Task: estimate the harmonic phonons in HSE06 (as a correction to r2SCAN's) result for geikielite (TiMgO3).
Answer: one-dimensional root-mean-square displacement of titanium at 298 K (HSE06) 0.061 Å and titanium phonon band centre (HSE06 hybrid functional) 337 1/cm